Computed values

Q: What does DFT (r2SCAN) give for titanium aluminide (Cmcm, orthorhombic)?
A: The resistivity times mean free path along worst axis is 18.7 ×10⁻¹⁶ Ω m².

Task: estimate the DFT (r2SCAN) result for Y$_{3}$PtAg$_{2}$In$_{3}$ (P$\bar{6}$2m, hexagonal).
Answer: resistivity times mean free path along worst axis 39.5 ×10⁻¹⁶ Ω m²

Task: estimate the DFT (r2SCAN) result for CoFeS4 (P2/m).
Answer: resistivity times mean free path along worst axis 49.6 ×10⁻¹⁶ Ω m² and spin polarisation of current 100 %

Task: estimate the DFT (r2SCAN) result for TiGeSi (Fdd2, orthorhombic).
Answer: resistivity times mean free path along worst axis 14.6 ×10⁻¹⁶ Ω m²